First-principles data

Zr₃Si₃N₈ [Pm] was studied in DFT (LDA), where its ΔE_f equals -1.46 eV per atom. Within PET-OMAD-S (machine-learned potential), tantalum monosulfide [P-6m2] is found to have a ΔE_f of -0.86 eV per atom.